Calculated properties

formula  system  theory  remark  harmonic Gibbs free energy of adsorption at 10 Pa and 200 °C [eV]  harmonic Gibbs free energy of adsorption at 10 Pa and 300 °C [eV]  harmonic Gibbs free energy of adsorption at 10 Pa and 400 °C [eV]
Al(C$_{2}$H$_{5}$)$_{3}$ on the Al/Ru-terminated (110) surface of RuAl  -  rev-vdW-DF2  this method missed its lab check on binding energies  -0.89  -0.57  -0.26
SiH$_{3}$F on Si-terminated HfSi(210) (b < c < a setting)  -  optB88-vdW//rev-vdW-DF2  the same calculation in rev-vdW-DF2 missed its lab check on binding energies  -0.10  0.16  0.41
PF$_{3}$(ads) on Ni$_{2}$Al$_{3}$(10$\bar{1}$1) with Al termination  -  optB88-vdW//rev-vdW-DF2  the same calculation in rev-vdW-DF2 missed its lab check on binding energies; an adsorbate has partly split; some starts fell apart, so it may be short-lived  -0.70  -0.46  -0.22
CH$_{3}$CH(CH$_{3}$)NCHCH$_{3}$ on the Co/Si-terminated (110) surface of CoSi$_{2}$  -  optB88-vdW//rev-vdW-DF2  the same calculation in rev-vdW-DF2 missed its lab check on binding energies  -0.38  -0.09  0.20
CH2CCHC(CH2)OH adsorbed on Ni/Si-terminated NiSi(010) (axes b < a < c)  -  RPBE//rev-vdW-DF2  the same calculation in rev-vdW-DF2 missed its lab check on binding energies  -0.51  -0.19  0.12
AlH(N(CH3)2)2 adsorbed on Al/Cu-terminated θ-CuAl2(101)  -  r2SCAN+rVV10//rev-vdW-DF2  the same calculation in rev-vdW-DF2 missed its lab check on binding energies  -1.15  -0.84  -0.53
CH3NC(CH3)NCH2 adsorbed on Al-terminated NiAl(100)  -  r2SCAN+rVV10//rev-vdW-DF2  the same calculation in rev-vdW-DF2 missed its lab check on binding energies  -3.01  -2.70  -2.39
MoOBr(ads) on Mo$_{5}$Si$_{3}$(110) with Si termination  -  optB88-vdW//rev-vdW-DF2  the same calculation in rev-vdW-DF2 missed its lab check on binding energies  -3.49  -3.19  -2.89
SiBr$_{3}$N(CH$_{3}$)$_{2}$ adsorbed on Si-terminated ZrSi$_{2}$(021) (axes c < a < b)  -  optB88-vdW//rev-vdW-DF2  the same calculation in rev-vdW-DF2 missed its lab check on binding energies  0.52  0.80  1.09
Al(N(CH$_{3}$)$_{2}$)(CH$_{3}$)$_{2}$ on Al-terminated D0_23 ZrAl$_{3}$(110)  -  rev-vdW-DF2  this method missed its lab check on binding energies; some starts fell apart, so it may be short-lived  -0.44  -0.13  0.18
Al(acac)(CH$_{3}$)$_{2}$ adsorbate on the (111) facet of copper  acac: acetylacetonate  optB88-vdW//rev-vdW-DF2  the same calculation in rev-vdW-DF2 missed its lab check on binding energies  0.39  0.65  0.91